First-principles data

Calculations on LiPd2PtB (P-62m) with r2SCAN meta-GGA yield an atomic volume of 13.6 Å³/atom.
With Boltzmann equation in r2SCAN, we obtain for chalcopyrite CuAlTe2 a coherence fraction κ_C/(κ_P + κ_C) at 300 K from r2SCAN BTE calculations of 1.13 %, an anisotropy factor κ_lat(max)/κ_lat(min) at T = 300 K from the BTE with the r2SCAN meta-GGA of 1.01, a κ_lat along the lowest-conductivity axis (T = 300 K, BTE, r²SCAN) of 9.70 W/(m·K), an average phonon broadening relative to mode frequency at 300 K from the BTE with the r2SCAN functional of 1.03 % and a r2SCAN BTE lattice thermal conductivity at 300 K, averaged over x, y and z of 9.77 W/(m·K). When it is measured, the thermal conductivity is 0.032 W/(cm K) (chalcopyrite).
Calculations on Ba3CeTe7 (Imm2) with Boltzmann equation in r2SCAN+rVV10 yield a coherence fraction κ_C/(κ_P + κ_C) at 300 K from r2SCAN BTE calculations of 21.89 %, an anisotropy factor κ_lat(max)/κ_lat(min) at T = 300 K from the BTE with the r2SCAN meta-GGA of 1.44, a κ_lat along the lowest-conductivity axis (T = 300 K, BTE, r²SCAN) of 0.51 W/(m·K), an average phonon broadening relative to mode frequency at 300 K from the BTE with the r2SCAN functional of 4.06 % and a r2SCAN BTE lattice thermal conductivity at 300 K, averaged over x, y and z of 0.60 W/(m·K).
With DD-r2SCANH with spin-orbit coupling, we obtain for Ca2Hf7O16 (R-3) a DD-r²SCANH direct–fundamental gap difference E_g,dir − E_g of 0.03 eV.
With r2SCAN, from the optical spectrum, we obtain for W2N (P6_3/mmc) a Drude plasma energy ħω_p of 5.59 eV.
Calculations on the CeIrAl4Si2 (102) surface (P4/mmm) with r2SCAN meta-GGA yield a surface energy γ of 1.12 J m-2.
Calculations on ZrIrSi (Pnma) with the bands' velocities (r2SCAN, with PBEsol's spin-orbit correction) yield a plasma frequency (r2SCAN, with any SOC correction) of 2.71 eV.
With r2SCAN+rVV10, we obtain for Cs4MgF6 (R-3c) a net magnetic moment μ of 0.00 μ_B/atom.
With r2SCAN meta-GGA, we obtain for CdZn2O3 (Imm2) a calculated E_g of 0.56 eV.
With Boltzmann equation in r2SCAN, with K's mass set to 137.3, we obtain for K2MnCr2S6 (C2/m) (temperature: 300, mass of: K, mass: 137.3) an average frequency-normalised phonon broadening at 300 K from Boltzmann transport in r2SCAN with a modified mass for one element of 1.22 %, a wave-like tunneling fraction of the lattice thermal conductivity at 300 K from the Boltzmann transport equation in r2SCAN with the mass of one element altered of 5.36 %, a four-phonon contribution to the total scattering rate of heat-carrying phonons at 300 K with one element's mass modified (BTE, r2SCAN) of 8.9 % and a phonon mean free path at 50% cumulative lattice thermal conductivity at 300 K (BTE, r2SCAN, one element's mass changed) of 13.6 nm.
With r2SCAN meta-GGA, we obtain for the ordered Hg0.5Cd0.5O (11-1) surface (C2/m) an IP of 5.33 eV.
With G0W0 from r2SCAN, we obtain for Sc2HfO5 (Cmcm) (gap: G0W0, wavelength: 355, thickness: 500) a calculated target G0W0 bandgap for the scissors-shifted spectrum of 7.37 eV.
With Boltzmann equation in r2SCAN, we obtain for ScAlCO (P6_3mc) a coherence fraction κ_C/(κ_P + κ_C) at 300 K from r2SCAN BTE calculations of 0.59 %, an anisotropy factor κ_lat(max)/κ_lat(min) at T = 300 K from the BTE with the r2SCAN meta-GGA of 1.17, a κ_lat along the lowest-conductivity axis (T = 300 K, BTE, r²SCAN) of 23.79 W/(m·K), an average phonon broadening relative to mode frequency at 300 K from the BTE with the r2SCAN functional of 0.93 % and a Tr(κ_L)/3 (r2SCAN, T = 300 K) of 26.4 W/(m·K).
Calculations on Nd2Ti2O5S2 (I4/mmm) with r2SCAN+rVV10 yield a bulk modulus B of 142 GPa.
Calculations on Pr3RuGe2 (Pnma) with r2SCAN, from the optical spectrum yield a Drude plasma energy ħω_p of 1.51 eV.
With Boltzmann equation in r2SCAN, with Al's mass set to 128, we obtain for La2AlTe (Cmcm) (temperature: 300, mass of: Al, mass: 128.0) (remark: without scattering by electrons or spins; metallic, and in good metals electrons carry most of the heat; the lattice part leaves out scattering by electrons, so may be too high) a Tr(κ_ph)/3 at T = 300 K from the phonon Boltzmann equation at the r2SCAN level, with one atomic species assigned a different mass of 5.60 W/(m·K), a phonon thermal conductivity κ_ph in the highest-κ direction at 300 K, from the Boltzmann equation with r2SCAN and a modified mass for one element of 7.47 W/(m·K), a κ_lat along the lowest-conductivity axis (T = 300 K, BTE, r²SCAN, mass of one atomic species changed) of 1.94 W/(m·K), a r2SCAN-BTE phonon thermal conductivity anisotropy factor (highest/lowest direction) at 300 K after changing the atomic mass of one element of 3.84, a κ_lat (avg., isotopically pure, 300 K, r2SCAN-BTE, mass of one element modified) of 5.65 W/(m·K) and an a-axis lattice thermal conductivity κ_lat at 300 K with mass substitution on one element (r2SCAN, phonon BTE) of 7.39 W/(m·K).
With r2SCAN+rVV10, we obtain for the (118) surface of KBaAg2Te4 (I4mm) a surface energy γ of 0.51 J m-2.
With AMSET without the carriers' screening of phonons (r2SCAN's bands fitted to HSE06's, with spin-orbit coupling), we obtain for HgZnSeS (R3m) a ratio of POP to total scattering rate for holes in the pristine crystal at T = 600 K of 94 %, a thermoelectric power factor (PF) anisotropy ratio, best/worst axis, with hole doping optimized for the best axis (AMSET, T = 600 K) of 1.1, a maximum p-type power factor along the best axis at 600 K from AMSET of 15.0 μW/(cm K²), an electrical conductivity σ computed with AMSET for 10¹⁹ cm⁻³ hole doping at 600 K of 17 S/cm and a hole mobility at p = 10¹⁹ cm⁻³ and 600 K (AMSET) of 10 cm²/(V s).
With r2SCANh, we obtain for CuGePS (R3m) a net magnetic moment μ of 0.00 μ_B/atom.
Calculations on TmCuIn2 (I4/mmm) with r2SCAN meta-GGA yield a density of 9.28 g/cm3, an energy relative to competing phases of 13 meV/atom and a N(E_F) of 0.26 per eV per atom.
With r2SCAN meta-GGA, we obtain for RbCu3Se2 (P-3m1) a largest principal value of the r2SCAN BTE lattice thermal conductivity tensor at 300 K of 1.13 W/(m·K).
Calculations on ordered AlSb0.5P0.5 (R3m) with r2SCAN meta-GGA yield a κ_L along a at 300 K (BTE, r2SCAN) of 42.02 W/(m·K), a κ_L along b at 300 K (r2SCAN, phonon BTE) of 42.02 W/(m·K), a lattice contribution to the c-axis thermal conductivity at 300 K from Boltzmann transport theory at the r2SCAN level of 29.57 W/(m·K), a r2SCAN BTE mean free path Λ_50 at 50% thermal conductivity accumulation at 300 K of 166.3 nm, a direction-averaged phonon thermal conductivity of the isotopically pure crystal at 300 K from the Boltzmann transport equation with r2SCAN of 38.80 W/(m·K) and a four-phonon contribution to the total scattering rate of heat-carrying phonons at 300 K (BTE, r2SCAN) of 12.2 %.
Calculations on Sc4GeS3 (I4/mmm) with r2SCAN meta-GGA yield a line resistivity at 8 nm linewidth and 300 K (square cross-section, r2SCAN with any spin-orbit coupling correction) of 35.4 μΩ cm, an electron transport relaxation time τ_tr at 300 K (Drude model, r2SCAN, incl. any SOC correction) of 10.6 fs, a ρ_ph(77 K) from Ziman's formula (r2SCAN, with any SOC correction) of 2.43 μΩ cm, a plasma frequency (r2SCAN, with any SOC correction) of 4.59 eV, a d ln ρ_e-ph/dT at T = 300 K (r2SCAN, SOC-corrected where applicable) of 0.383 % per K and a resistivity anisotropy ρ_max/ρ_min of 1.04.
With r2SCAN, at 300 K with vibrations, we obtain for Ni2GaO4 (Fd-3m) a V(300 K) from r2SCAN with phonon contributions of 9.90 Å³/atom.